Relaxed structures from a DFT study of F on O's site next to Sc on Hf's site in HfO2 (P21/c)

They can include metastable forms and reference structures, such as a clean host or a free molecule. Learned potentials proposed many of the starting structures, and made any amorphous part.

A periodic cell (FHf47O95Sc), relaxed in r2SCAN:
144
Lattice="-4.2421 10.3633 -5.2226 4.2421 10.3633 5.2226 11.0983 -5.1817 -5.2226" pbc="T T T"
Hf 7.708 7.586 -8.979
O 6.239 6.46 -7.95
O 6.633 3.894 -7.734
O 6.694 9.093 -7.723
O 8.474 1.734 -7.012
O 3.379 6.9 -7.024
F 8.524 6.909 -6.99
Hf 5.088 2.807 -6.746
Hf -0.011 8 -6.745
Hf 5.116 7.958 -6.738
Hf 7.303 0.215 -6.313
Hf 2.194 5.397 -6.31
Hf 2.207 10.572 -6.311
Hf 7.313 10.575 -6.312
Sc 7.253 5.292 -6.245
O 9.036 -0.857 -6.04
O 3.907 4.311 -6.032
O 9.052 4.339 -6.047
O -1.191 9.515 -6.031
O 3.932 9.489 -6.039
O 9.032 9.459 -6.028
O 10.851 -3.835 -5.345
O 5.734 1.325 -5.334
O 10.847 1.34 -5.334
O 0.62 6.521 -5.337
O 5.7 6.517 -5.31
O 10.854 6.542 -5.341
O 0.629 11.695 -5.332
O 5.742 11.693 -5.339
O 10.85 11.707 -5.329
O 6.205 3.824 -5.098
O 1.117 9.03 -5.111
O 6.245 9.023 -5.115
O 8.04 0.857 -4.404
O 2.919 6.038 -4.404
O 8.062 6.075 -4.425
O -2.191 11.237 -4.376
O 2.94 11.217 -4.408
O 8.054 11.225 -4.418
Hf 9.743 4.97 -4.155
Hf 9.758 -0.21 -4.133
Hf 4.656 4.973 -4.136
Hf 4.667 10.134 -4.138
Hf 9.767 10.141 -4.126
Hf -0.461 10.152 -4.131
Hf 9.784 15.328 -4.11
Hf 6.863 2.371 -3.695
Hf 11.981 2.381 -3.698
Hf 6.872 7.535 -3.71
Hf 11.986 7.548 -3.692
Hf 1.758 7.558 -3.7
Hf 1.773 12.727 -3.709
Hf 6.871 12.734 -3.701
Hf 11.974 12.75 -3.685
O 8.613 -1.736 -3.427
O 3.48 3.454 -3.414
O 8.59 3.455 -3.425
O -1.628 8.632 -3.43
O 3.486 8.631 -3.425
O 8.593 8.642 -3.413
O -1.637 13.803 -3.383
O 3.485 13.812 -3.428
O 8.578 13.826 -3.424
O 10.413 1.247 -2.721
O 5.298 1.253 -2.719
O 0.19 6.441 -2.725
O 5.298 6.433 -2.708
O 10.418 6.433 -2.725
O 0.177 11.635 -2.719
O 5.295 11.618 -2.727
O 10.407 11.602 -2.719
O 5.303 16.805 -2.722
O 5.803 -1.256 -2.5
O 0.679 3.931 -2.499
O 5.793 3.924 -2.49
O 10.907 3.917 -2.496
O 0.68 9.118 -2.503
O 5.793 9.108 -2.5
O 10.913 9.099 -2.502
O 0.698 14.303 -2.488
O 5.789 14.289 -2.499
O 2.492 1.731 -1.787
O 7.612 1.726 -1.795
O 12.732 1.717 -1.8
O 2.498 6.914 -1.795
O 7.611 6.901 -1.796
O 12.727 6.905 -1.801
O 2.488 12.099 -1.795
O 7.608 12.081 -1.807
O 2.501 17.295 -1.792
Hf -0.899 2.812 -1.539
Hf 4.22 2.807 -1.52
Hf 9.335 2.809 -1.523
Hf -0.905 8.007 -1.52
Hf 4.227 7.989 -1.524
Hf 9.332 7.983 -1.525
Hf -0.787 13.227 -1.508
Hf 4.222 13.17 -1.523
Hf 1.323 0.215 -1.085
Hf 1.321 5.413 -1.095
Hf 6.434 5.397 -1.081
Hf 11.554 5.391 -1.086
Hf 1.326 10.574 -1.084
Hf 6.437 10.578 -1.09
Hf 1.346 15.795 -1.075
O 3.036 4.312 -0.799
O 8.158 4.315 -0.808
O 13.281 4.318 -0.804
O 3.052 9.505 -0.817
O 8.159 9.494 -0.808
O 3.055 14.694 -0.819
O 4.858 6.513 -0.104
O 9.984 6.51 -0.11
O 4.865 11.696 -0.115
O 0.242 3.847 0.103
O 5.349 3.844 0.123
O 10.469 3.844 0.112
O 0.255 9.036 0.114
O 5.359 9.024 0.114
O 10.475 9.022 0.11
O 0.265 14.224 0.109
O 5.356 14.207 0.113
O 0.25 19.403 0.115
O 2.055 6.041 0.815
O 7.174 6.044 0.821
O 12.3 6.046 0.815
O 2.061 11.221 0.816
O 7.176 11.227 0.814
O 2.064 16.413 0.821
Hf 3.772 4.965 1.09
Hf 8.902 4.966 1.09
Hf 3.788 10.146 1.088
Hf 8.901 10.145 1.085
Hf 3.79 15.334 1.088
Hf 6.001 7.558 1.524
Hf 11.125 7.552 1.523
Hf 6.005 12.738 1.524
O 2.614 8.633 1.799
O 7.727 8.638 1.802
O 2.613 13.815 1.79
O 4.433 6.437 2.503
O 4.43 11.62 2.496
O 4.924 9.111 2.727
Hf 3.348 7.993 3.703

A periodic cell (FHf47O95Sc, charge -1, net moment 1 μB), relaxed in r2SCAN:
144
Lattice="-4.2421 10.3633 -5.2226 4.2421 10.3633 5.2226 11.0983 -5.1817 -5.2226" pbc="T T T"
Hf 7.716 7.588 -8.971
O 6.238 6.46 -7.951
O 6.637 3.899 -7.736
O 6.696 9.096 -7.724
O 8.474 1.735 -7.01
O 3.381 6.901 -7.022
F 8.515 6.933 -6.984
Hf 5.094 2.81 -6.748
Hf -0.027 7.992 -6.743
Hf 5.12 7.961 -6.738
Hf 7.303 0.215 -6.312
Sc 7.265 5.304 -6.253
Hf 2.192 5.399 -6.308
Hf 2.209 10.571 -6.31
Hf 7.315 10.572 -6.296
O 9.06 4.346 -6.054
O 9.037 -0.856 -6.038
O 3.911 4.315 -6.033
O 8.979 9.449 -5.979
O -1.191 9.517 -6.032
O 3.932 9.487 -6.047
O 10.853 -3.835 -5.344
O 5.737 1.327 -5.332
O 10.85 1.337 -5.335
O 0.618 6.52 -5.336
O 5.702 6.516 -5.313
O 10.862 6.55 -5.335
O 0.626 11.693 -5.339
O 5.733 11.699 -5.334
O 10.821 11.713 -5.317
O 6.211 3.825 -5.106
O 1.116 9.027 -5.108
O 6.23 9.02 -5.106
O 8.043 0.855 -4.402
O 2.922 6.039 -4.404
O 8.06 6.072 -4.419
O -2.189 11.235 -4.374
O 2.946 11.203 -4.42
O 8.039 11.229 -4.397
Hf 9.754 4.981 -4.161
Hf 9.764 -0.211 -4.129
Hf 4.662 4.974 -4.142
Hf 4.665 10.135 -4.137
Hf 9.756 10.14 -4.124
Hf -0.456 10.152 -4.125
Hf 9.788 15.329 -4.11
Hf 6.87 2.374 -3.698
Hf 11.985 2.377 -3.696
Hf 6.873 7.536 -3.707
Hf 11.977 7.547 -3.7
Hf 1.755 7.556 -3.698
Hf 1.765 12.723 -3.716
Hf 6.865 12.738 -3.695
Hf 11.976 12.743 -3.691
O 3.521 13.782 -3.45
O 8.614 -1.737 -3.427
O 3.481 3.458 -3.416
O 8.598 3.455 -3.434
O -1.625 8.628 -3.431
O 3.486 8.627 -3.423
O 8.586 8.642 -3.395
O -1.624 13.8 -3.39
O 8.581 13.827 -3.424
O 5.301 1.255 -2.722
O 10.412 1.252 -2.725
O 0.189 6.438 -2.726
O 5.299 6.431 -2.711
O 10.409 6.437 -2.717
O 0.182 11.619 -2.719
O 5.304 11.609 -2.722
O 10.406 11.605 -2.711
O 5.304 16.802 -2.721
O 0.835 14.272 -2.558
O 5.8 -1.259 -2.497
O 0.678 3.931 -2.499
O 5.798 3.926 -2.505
O 10.911 3.923 -2.496
O 0.682 9.11 -2.498
O 5.793 9.105 -2.491
O 10.906 9.1 -2.492
O 5.801 14.292 -2.496
O 2.493 1.734 -1.788
O 7.614 1.73 -1.798
O 12.73 1.72 -1.797
O 2.5 6.911 -1.795
O 7.608 6.906 -1.789
O 12.727 6.906 -1.8
O 2.504 12.08 -1.806
O 7.609 12.089 -1.796
O 2.493 17.292 -1.794
Hf -0.899 2.813 -1.54
Hf 4.222 2.813 -1.521
Hf 9.34 2.81 -1.526
Hf -0.901 8.005 -1.52
Hf 4.228 7.991 -1.519
Hf 9.331 7.984 -1.517
Hf 4.215 13.175 -1.528
Hf -0.763 13.291 -1.538
Hf 1.325 0.218 -1.086
Hf 1.328 5.409 -1.091
Hf 6.434 5.393 -1.085
Hf 11.555 5.393 -1.084
Hf 1.319 10.586 -1.086
Hf 6.437 10.581 -1.087
Hf 1.294 15.77 -1.09
O 3.036 4.308 -0.794
O 8.168 4.322 -0.82
O 13.283 4.323 -0.802
O 3.051 9.501 -0.813
O 8.162 9.5 -0.802
O 3.045 14.678 -0.816
O 4.867 6.515 -0.107
O 9.988 6.513 -0.105
O 4.869 11.701 -0.113
O 0.246 3.847 0.105
O 5.36 3.844 0.091
O 10.475 3.848 0.111
O 0.257 9.032 0.114
O 5.36 9.029 0.117
O 10.476 9.025 0.117
O 0.276 14.236 0.134
O 5.359 14.212 0.114
O 0.253 19.404 0.114
O 2.06 6.043 0.819
O 7.181 6.037 0.817
O 12.302 6.047 0.819
O 2.072 11.23 0.812
O 7.177 11.228 0.82
O 2.054 16.414 0.816
Hf 3.79 4.966 1.112
Hf 8.902 4.959 1.09
Hf 3.788 10.148 1.087
Hf 8.903 10.147 1.091
Hf 3.773 15.333 1.077
Hf 6.007 7.553 1.523
Hf 11.124 7.553 1.528
Hf 6.002 12.743 1.524
O 2.61 8.64 1.803
O 7.731 8.638 1.801
O 2.61 13.817 1.796
O 4.437 6.471 2.492
O 4.429 11.626 2.497
O 4.924 9.121 2.727
Hf 3.349 7.992 3.703

A periodic cell (FHf47O95Sc, charge +1, net moment 1 μB), relaxed in HSEsol:
144
Lattice="-4.2175 10.3054 -5.1754 4.2175 10.3054 5.1754 11.0328 -5.1527 -5.1754" pbc="T T T"
Hf 7.663 7.539 -8.896
O 6.192 6.436 -7.858
O 6.582 3.896 -7.664
O 6.652 9.045 -7.662
O 8.422 1.789 -6.89
F 8.495 6.795 -6.939
O 3.34 6.886 -6.946
Hf 5.05 2.788 -6.688
Hf -0.01 7.948 -6.687
Hf 5.066 7.937 -6.683
Hf 2.179 5.363 -6.256
Hf 2.192 10.518 -6.257
Hf 7.271 10.511 -6.251
Hf 7.258 0.209 -6.241
Sc 7.083 5.332 -6.196
O 9 -0.822 -6.004
O 8.909 4.248 -5.989
O 3.897 4.306 -5.987
O 8.977 9.399 -5.972
O -1.185 9.455 -5.971
O 3.916 9.468 -5.998
O 10.786 -3.82 -5.284
O 5.701 1.327 -5.274
O 10.809 1.307 -5.28
O 0.619 6.483 -5.278
O 5.646 6.496 -5.251
O 10.756 6.472 -5.292
O 0.627 11.628 -5.276
O 5.71 11.633 -5.288
O 10.786 11.638 -5.267
O 6.166 3.817 -5.063
O 1.113 8.98 -5.077
O 6.202 8.975 -5.075
O 2.891 5.984 -4.354
O 8.008 6.034 -4.41
O 2.915 11.147 -4.362
O 8.002 11.151 -4.372
O 7.984 0.835 -4.348
O -2.178 11.169 -4.341
Hf 9.703 -0.212 -4.097
Hf 4.617 4.939 -4.086
Hf 9.71 4.984 -4.056
Hf -0.449 10.102 -4.104
Hf 4.642 10.086 -4.1
Hf 9.713 10.088 -4.087
Hf 9.722 15.245 -4.076
Hf 6.812 2.359 -3.669
Hf 11.914 2.363 -3.663
Hf 1.768 7.521 -3.679
Hf 6.833 7.5 -3.667
Hf 11.923 7.516 -3.65
Hf 1.765 12.66 -3.672
Hf 6.83 12.665 -3.667
Hf 11.899 12.698 -3.639
O 8.553 3.431 -3.463
O 8.568 -1.739 -3.409
O 3.462 3.421 -3.387
O -1.618 8.605 -3.355
O 3.481 8.568 -3.407
O 8.55 8.585 -3.384
O 3.471 13.727 -3.404
O 8.538 13.73 -3.404
O -1.628 13.712 -3.346
O 5.268 1.245 -2.687
O 10.353 1.245 -2.696
O 0.191 6.405 -2.694
O 5.27 6.393 -2.673
O 10.359 6.404 -2.679
O 10.371 11.544 -2.678
O 0.18 11.562 -2.685
O 5.264 11.552 -2.694
O 5.27 16.707 -2.691
O 5.764 -1.247 -2.487
O 0.674 3.912 -2.489
O 5.756 3.898 -2.477
O 10.837 3.909 -2.485
O 0.688 9.061 -2.492
O 5.757 9.055 -2.481
O 10.846 9.053 -2.482
O 0.688 14.222 -2.467
O 5.756 14.209 -2.488
O 2.471 1.725 -1.768
O 7.561 1.743 -1.782
O 12.646 1.718 -1.781
O 2.472 6.883 -1.774
O 7.566 6.866 -1.78
O 12.642 6.888 -1.768
O 2.464 12.044 -1.766
O 7.555 12.023 -1.783
O 2.479 17.201 -1.767
Hf -0.888 2.792 -1.524
Hf 4.2 2.779 -1.507
Hf 9.287 2.784 -1.514
Hf -0.812 7.868 -1.541
Hf 4.206 7.937 -1.508
Hf 9.273 7.947 -1.504
Hf -0.788 13.144 -1.497
Hf 4.2 13.096 -1.512
Hf 1.314 0.21 -1.073
Hf 1.341 5.355 -1.077
Hf 6.396 5.361 -1.07
Hf 11.49 5.362 -1.057
Hf 1.325 10.513 -1.076
Hf 6.392 10.516 -1.076
Hf 1.333 15.706 -1.057
O 3.033 4.285 -0.788
O 8.127 4.305 -0.829
O 13.21 4.306 -0.8
O 3.032 9.453 -0.812
O 8.113 9.452 -0.803
O 3.038 14.621 -0.81
O 4.829 6.473 -0.092
O 9.928 6.483 -0.097
O 4.829 11.629 -0.104
O 0.242 3.813 0.093
O 5.321 3.819 0.117
O 10.407 3.821 0.099
O 0.186 8.981 0.081
O 5.319 8.971 0.108
O 10.413 8.982 0.102
O 0.26 14.13 0.104
O 5.323 14.123 0.099
O 0.247 19.288 0.113
O 2.044 5.991 0.82
O 7.127 5.999 0.815
O 12.216 5.998 0.826
O 2.02 11.138 0.818
O 7.123 11.153 0.813
O 2.048 16.327 0.843
Hf 3.762 4.935 1.089
Hf 8.851 4.941 1.073
Hf 3.764 10.09 1.079
Hf 8.843 10.091 1.078
Hf 3.77 15.242 1.068
Hf 5.965 7.514 1.514
Hf 11.05 7.516 1.514
Hf 5.964 12.664 1.512
O 2.593 8.577 1.777
O 7.685 8.579 1.782
O 2.606 13.723 1.766
O 4.408 6.399 2.495
O 4.4 11.554 2.484
O 4.885 9.059 2.695
Hf 3.329 7.943 3.67

A periodic cell (FHf47O95Sc), relaxed in HSEsol:
144
Lattice="-4.2175 10.3054 -5.1754 4.2175 10.3054 5.1754 11.0328 -5.1527 -5.1754" pbc="T T T"
Hf 7.662 7.544 -8.896
O 6.206 6.424 -7.869
O 6.594 3.876 -7.67
O 6.653 9.044 -7.662
O 3.351 6.873 -6.953
O 8.417 1.736 -6.94
F 8.467 6.879 -6.921
Hf 5.06 2.79 -6.687
Hf 5.086 7.912 -6.68
Hf -0.011 7.952 -6.686
Hf 7.259 0.212 -6.253
Hf 2.18 5.365 -6.251
Hf 2.192 10.511 -6.252
Hf 7.269 10.514 -6.252
Sc 7.211 5.262 -6.187
O 8.99 -0.84 -5.993
O 3.89 4.298 -5.984
O 9.004 4.328 -6.001
O 3.915 9.448 -5.993
O 8.984 9.415 -5.98
O -1.177 9.472 -5.984
O 10.789 -3.814 -5.29
O 5.702 1.318 -5.278
O 10.785 1.333 -5.278
O 0.617 6.485 -5.281
O 5.671 6.479 -5.256
O 10.792 6.506 -5.285
O 0.627 11.63 -5.276
O 5.71 11.629 -5.282
O 10.787 11.641 -5.273
O 6.167 3.802 -5.06
O 1.109 8.978 -5.073
O 6.206 8.971 -5.077
O 7.985 0.84 -4.356
O 2.895 5.993 -4.356
O 8.007 6.03 -4.38
O 2.915 11.143 -4.36
O 7.999 11.152 -4.371
O -2.184 11.165 -4.331
Hf 9.703 -0.208 -4.097
Hf 4.631 4.946 -4.101
Hf 9.688 4.944 -4.119
Hf -0.457 10.096 -4.096
Hf 4.64 10.08 -4.103
Hf 9.711 10.087 -4.091
Hf 9.728 15.245 -4.074
Hf 6.822 2.36 -3.66
Hf 11.909 2.369 -3.662
Hf 1.746 7.517 -3.664
Hf 6.83 7.494 -3.674
Hf 11.915 7.508 -3.657
Hf 1.762 12.658 -3.674
Hf 6.83 12.665 -3.665
Hf 11.903 12.681 -3.65
O 8.571 -1.74 -3.404
O 3.467 3.423 -3.391
O 8.547 3.424 -3.402
O -1.612 8.572 -3.407
O 3.472 8.571 -3.402
O 8.549 8.582 -3.39
O -1.622 13.716 -3.358
O 3.472 13.723 -3.405
O 8.535 13.738 -3.401
O 5.268 1.245 -2.687
O 10.354 1.24 -2.688
O 0.19 6.405 -2.692
O 5.269 6.396 -2.677
O 10.358 6.396 -2.692
O 10.348 11.538 -2.686
O 0.178 11.569 -2.687
O 5.265 11.552 -2.694
O 5.273 16.71 -2.69
O 5.767 -1.248 -2.486
O 0.673 3.91 -2.485
O 5.757 3.903 -2.476
O 10.841 3.897 -2.482
O 10.846 9.05 -2.487
O 0.674 9.068 -2.488
O 5.757 9.057 -2.485
O 0.691 14.223 -2.475
O 5.754 14.21 -2.484
O 2.47 1.733 -1.764
O 7.56 1.728 -1.77
O 12.65 1.719 -1.776
O 2.476 6.887 -1.771
O 7.559 6.873 -1.772
O 12.645 6.879 -1.777
O 2.465 12.044 -1.771
O 7.556 12.025 -1.783
O 2.478 17.209 -1.768
Hf -0.892 2.794 -1.527
Hf 4.196 2.789 -1.508
Hf 9.281 2.792 -1.511
Hf 4.203 7.942 -1.512
Hf 9.279 7.936 -1.513
Hf -0.899 7.961 -1.508
Hf -0.783 13.149 -1.497
Hf 4.198 13.095 -1.511
Hf 1.314 0.212 -1.074
Hf 1.312 5.381 -1.083
Hf 6.395 5.364 -1.07
Hf 11.485 5.359 -1.074
Hf 1.317 10.513 -1.073
Hf 6.398 10.517 -1.079
Hf 1.336 15.704 -1.064
O 3.024 4.298 -0.799
O 8.117 4.303 -0.808
O 13.21 4.306 -0.804
O 3.041 9.464 -0.817
O 8.118 9.452 -0.809
O 3.044 14.624 -0.819
O 4.831 6.477 -0.095
O 9.927 6.475 -0.101
O 4.838 11.632 -0.105
O 0.238 3.824 0.094
O 5.316 3.822 0.114
O 10.406 3.822 0.103
O 0.251 8.984 0.105
O 5.325 8.973 0.105
O 10.412 8.971 0.101
O 0.262 14.144 0.101
O 5.322 14.127 0.104
O 0.247 19.293 0.106
O 2.035 5.996 0.816
O 7.124 5.998 0.822
O 12.22 6 0.816
O 2.041 11.147 0.816
O 7.126 11.152 0.814
O 2.044 16.31 0.821
Hf 3.752 4.939 1.078
Hf 8.851 4.94 1.078
Hf 3.766 10.091 1.076
Hf 8.85 10.09 1.074
Hf 3.769 15.251 1.077
Hf 5.965 7.517 1.512
Hf 11.059 7.512 1.511
Hf 5.969 12.669 1.512
O 2.606 8.573 1.775
O 7.689 8.578 1.778
O 2.604 13.727 1.767
O 4.409 6.4 2.489
O 4.406 11.554 2.482
O 4.893 9.061 2.694
Hf 3.33 7.947 3.668

A periodic cell (FHf47O95Sc, charge -1, net moment 1 μB), relaxed in HSEsol:
144
Lattice="-4.2175 10.3054 -5.1754 4.2175 10.3054 5.1754 11.0328 -5.1527 -5.1754" pbc="T T T"
Hf 7.671 7.544 -8.888
O 6.205 6.423 -7.87
O 6.598 3.881 -7.672
O 6.651 9.047 -7.661
O 3.353 6.872 -6.952
O 8.418 1.735 -6.94
F 8.461 6.902 -6.922
Hf 5.066 2.794 -6.689
Hf -0.029 7.943 -6.684
Hf 5.089 7.913 -6.68
Hf 7.259 0.212 -6.253
Hf 2.194 10.509 -6.254
Sc 7.225 5.276 -6.195
Hf 2.178 5.366 -6.248
Hf 7.27 10.511 -6.235
O 8.99 -0.84 -5.989
O 3.893 4.301 -5.985
O 9.01 4.333 -6.007
O 3.916 9.444 -6.002
O -1.178 9.474 -5.985
O 8.91 9.386 -5.913
O 10.791 -3.813 -5.288
O 5.705 1.321 -5.276
O 10.787 1.33 -5.278
O 0.617 6.484 -5.28
O 5.675 6.478 -5.26
O 10.803 6.518 -5.28
O 0.624 11.627 -5.286
O 5.702 11.634 -5.278
O 10.755 11.647 -5.263
O 6.174 3.805 -5.068
O 1.107 8.975 -5.07
O 6.188 8.967 -5.067
O 7.988 0.839 -4.355
O 2.9 5.996 -4.357
O 8.007 6.029 -4.376
O 2.923 11.124 -4.376
O -2.183 11.16 -4.33
O 7.986 11.16 -4.349
Hf 9.707 -0.208 -4.094
Hf 4.637 4.948 -4.107
Hf 9.698 4.957 -4.127
Hf -0.452 10.097 -4.09
Hf 4.638 10.079 -4.101
Hf 9.698 10.084 -4.088
Hf 9.731 15.245 -4.075
Hf 6.828 2.364 -3.663
Hf 11.912 2.365 -3.66
Hf 1.743 7.515 -3.662
Hf 6.832 7.496 -3.67
Hf 11.906 7.508 -3.664
Hf 1.758 12.651 -3.686
Hf 6.823 12.669 -3.658
Hf 11.905 12.673 -3.657
O 8.57 -1.739 -3.404
O 3.466 3.43 -3.391
O 8.555 3.426 -3.41
O -1.609 8.57 -3.408
O 3.472 8.568 -3.398
O 8.538 8.587 -3.363
O -1.609 13.708 -3.375
O 3.514 13.689 -3.431
O 8.536 13.741 -3.398
O 5.273 1.248 -2.69
O 10.351 1.245 -2.692
O 0.189 6.403 -2.693
O 5.27 6.395 -2.68
O 10.352 6.4 -2.686
O 5.276 11.542 -2.689
O 10.348 11.541 -2.68
O 0.188 11.554 -2.691
O 5.273 16.707 -2.688
O 0.852 14.184 -2.552
O 5.764 -1.252 -2.482
O 0.672 3.911 -2.483
O 5.762 3.905 -2.491
O 10.844 3.904 -2.482
O 0.676 9.06 -2.483
O 5.757 9.054 -2.476
O 10.839 9.05 -2.476
O 5.763 14.214 -2.479
O 2.47 1.736 -1.764
O 7.561 1.732 -1.774
O 12.649 1.719 -1.772
O 2.479 6.881 -1.771
O 7.557 6.876 -1.766
O 12.646 6.878 -1.776
O 2.488 12.017 -1.787
O 7.558 12.033 -1.772
O 2.469 17.203 -1.772
Hf -0.892 2.796 -1.527
Hf 4.197 2.797 -1.509
Hf 9.286 2.793 -1.514
Hf 4.203 7.944 -1.506
Hf 9.276 7.938 -1.503
Hf -0.895 7.959 -1.508
Hf 4.19 13.099 -1.516
Hf -0.756 13.228 -1.535
Hf 1.316 0.215 -1.075
Hf 1.322 5.376 -1.076
Hf 6.394 5.361 -1.072
Hf 11.487 5.362 -1.072
Hf 1.309 10.528 -1.075
Hf 6.398 10.52 -1.075
Hf 1.273 15.674 -1.085
O 3.023 4.294 -0.789
O 8.127 4.31 -0.82
O 13.211 4.309 -0.801
O 3.037 9.456 -0.81
O 8.119 9.457 -0.799
O 3.032 14.605 -0.817
O 4.841 6.48 -0.098
O 9.932 6.477 -0.096
O 4.842 11.637 -0.104
O 0.24 3.824 0.098
O 5.327 3.821 0.081
O 10.412 3.824 0.102
O 0.252 8.981 0.105
O 5.326 8.979 0.108
O 10.412 8.974 0.109
O 5.324 14.133 0.106
O 0.273 14.157 0.13
O 0.25 19.293 0.104
O 2.042 6 0.821
O 7.134 5.993 0.816
O 12.223 6.002 0.819
O 2.053 11.16 0.811
O 7.127 11.156 0.821
O 2.034 16.314 0.812
Hf 3.772 4.94 1.111
Hf 8.851 4.934 1.077
Hf 3.766 10.093 1.076
Hf 8.851 10.093 1.081
Hf 3.749 15.251 1.064
Hf 5.972 7.512 1.511
Hf 11.057 7.512 1.517
Hf 5.965 12.676 1.513
O 2.598 8.585 1.782
O 7.693 8.58 1.779
O 2.6 13.73 1.774
O 4.413 6.446 2.475
O 4.405 11.561 2.482
O 4.893 9.074 2.693
Hf 3.332 7.946 3.668
